First-principles data

Crystal  Space group  System  Theory  Total spin magnetic moment of the cell [μ_B]  Maximum site-projected spin moment [μ_B]
Mg2YBiO6  R3  tin atom occupying a bismuth lattice site, 1 in 4  r2SCAN+rVV10  1  0.175